adsorbate-free Ir(111), surface Ir atom (bonded to 9 Ir, and to O of the adsorbate; 0.1 Å above the adsorbate-free surface's top heavy atom; one of 2 alike) beside intact adsorbed OH, at a coverage of 0.98/nm²; r²SCAN on r²SCAN+rVV10 geometries; Bader charge of Ir (ground state): 0.15 e; Bader charge of Ir (with the core hole, counting its charge): -0.01 e